Calculations on inverse perovskite Sc$_{3}$InC (lattice parameters set to Sc$_{3}$AlC values) with LDA yield a mean density of states in a window of roughly ±0.2 eV centred on E$_{F}$ of 0.153 states/eV per atom.